DFT results

Formula & Space group & Case & Theory & Substitution energy [eV] \\
\hline
ThIrGa & P31m & Ag substituting for Ir (next to 3 Ga and 6 Th), 1 in 9 & PET-OMat-S (machine-learned potential) & 1.85 \\
tetragonal MgNaAs & P4/nmm, No. 129 & substitutional sulfur impurity at the arsenic site, substituted fraction x = 1/8 & PET-OMAD-S (machine-learned potential) & -0.89 \\